crystal, symmetry, system, theory, remark, result
MgAgAs-type TiPtGe, -, "(110) facet, 8.3 Å film", GGA-PBE, -, electron affinity (EA) 3.98 eV
tetragonal Ge1 Si1 W1, I4mm, "(110) facet, 11.6 Å film", GGA-PBEsol, doubtful: it includes the strain energy of another functional's geometry, specific surface energy 2.24 J/m^2
trigonal N2 Nb1 Ti1, P3m1, "carbon replacing nitrogen (C_N) (next to 1 Nb and 3 Ti), 5.56% C", GGA-PBEsol, -, unit cell dimension a 3.229 Å; length of lattice vector c 5.518 Å; average distance from the impurity site to the 4 nearest atoms 2.060 Å; relative variation of the volume per atom 1.047 %
ScAl3O6, P-3m1, "(10-10) surface, 10.9 Å film", GGA-PBE, -, electron affinity (EA) 3.06 eV